At the r²SCAN level, AlSb (F-43m) (-1.2% biaxial strain in the (001) plane) shows an energy relative to the unstrained cell of 2.391 meV/atom and a mean in-plane stress, positive in tension of -1.100 GPa.
At the SevenNet-0 (machine-learned potential) level, Ga3Al2P5 (Cm) (-3% uniaxial strain along [100], other dimensions held) shows an energy relative to the unstrained cell of 7.466 meV/atom and a uniaxial stress, positive in tension of -3.959 GPa.
At the rigid-ion Morse (force field) level, TiSiO4 (P2) (+3.6% biaxial strain in the (001) plane) shows an energy relative to the unstrained cell of 5.596 meV/atom and a mean in-plane stress, positive in tension of 2.030 GPa.
According to GGA-PBEsol, TiVGe₄ (F222) (-1.6% biaxial strain in the (001) plane) (remark: doubtful) has an energy relative to the unstrained cell of 6.253 meV/atom.
According to PET-OMAD-S+D3(BJ) (machine-learned potential), WMoSe₄ (P6̄m2) (-1.2% biaxial strain in the (0001) plane) has an energy relative to the unstrained cell of 4.242 meV/atom and a mean in-plane stress, positive in tension of -3.080 GPa.
According to PET-MAD-S 1.6 (machine-learned potential), Ba₂HfTaO₆ (P4/mmm) (-3.6% uniaxial strain along [001]) has an energy relative to the unstrained cell of 20.78 meV/atom and a uniaxial stress, positive in tension of -13.63 GPa.
At the PET-OMat-S (machine-learned potential) level, Fe₃CoB₄ (Pm) (-1% uniaxial strain along [001]) shows an energy relative to the unstrained cell of 0.679 meV/atom and a uniaxial stress, positive in tension of -2.737 GPa.
According to PBE+D3(BJ), SnPtS₂Se₂ (Pm) (+1.2% uniaxial strain along [010]) has an energy relative to the unstrained cell of 1.033 meV/atom and a uniaxial stress, positive in tension of 1.266 GPa.